Within detailed balance with unit sticking on RPBE//rev-vdW-DF2, NH3/NiAl(100) (Al-terminated) (remark: the same calculation in rev-vdW-DF2 missed its lab check on binding energies) is found to have a log10 of the desorption rate constant in s⁻¹ (200 °C) of 6.5, a log10 of the desorption rate constant in s⁻¹ (300 °C) of 8.0 and a log10 of the desorption rate constant in s⁻¹ (400 °C) of 9.0.